compound  system  functional  net spin magnetization summed over all Cl sites [electrons]  net spin magnetization summed over all F sites [electrons]  net spin magnetization summed over all O sites [electrons]  net spin magnetization summed over all Zr sites [electrons]
baddeleyite (ZrO<sub>2</sub>)  chlorine-fluorine pair (Cl<sub>O</sub>–F<sub>O</sub>), q = +1, S = 1/2, 3-fold and 3-fold coordinated O sites with mean Zr–O distances of 2.09 and 2.09 Å, approximate C1 symmetry  HSE06 hybrid DFT  0.02  0.04  0.24  0.70